Simulation summary

Within r²SCAN, a neutral N vacancy defect in Au2La6N (P2_1/c) (N-rich) is found to have a formation enthalpy of 3.2 eV.
Within r²SCAN, a neutral Ni vacancy in Fe4Ni5 (I4/mmm) (Ni-rich) is found to have a formation enthalpy of 1.7 eV.
A neutral O vacancy defect in hexagonal perovskite Ir2MgBa3O9 (O-rich) was studied in r²SCAN, where its formation enthalpy equals 3.1 eV.
Within r²SCAN+rVV10, a neutral Mg vacancy defect in ordered MgSe0.5S0.5 (R-3m) (Mg-rich) is found to have a formation enthalpy of 4.9 eV.